First-principles data

According to r2SCAN+SOC, Y2Pt2In (P4/mbm) (+1.5% biaxial strain in the (001) plane) has a ⟨σ∥⟩ (tension positive) of 2.324 GPa.
At the LDA level, Ba3RuFe2Se9 (P-3m1) shows an average DOS within approximately ±0.4 eV of the Fermi level of 1.032 states/eV per atom, a spin polarisation of the electronic states near the Fermi level of -28.84 % and a highest spin magnetic moment among all atomic sites of 2.741 μ_B.
At the r2SCAN level, rhombohedral In₃Al₅As₃Sb₅ (No. 160) shows an average volume per atom of 29.0 Å³/atom.
At the GFN1-xTB (tight binding) level, orthorhombic In₇P₃As₃Sb (No. 44) shows an average volume per atom of 28.2 Å³/atom.